DFT results

Within r²SCAN, Ho2O2(CN2) [P-3m1] (remark: 4f levels left out) is found to have a theoretical minimum direct band gap of 4.39 eV.
Within r²SCAN, LiMg<sub>2</sub>AlS<sub>4</sub> [I-4, No. 82] is found to have a theoretical minimum direct band gap of 4.16 eV.